Calculations on the reaction O-H* + InCp → O-In* + CpH (first ligand exchange) on a-InGaZnO4 (6.9 OH/nm²) (1.16 nm² cell) with r²SCAN+rVV10 (remark: one patch of a glass that a learned potential made) yield a length of the new In-O bond in the product of 2.18 Å.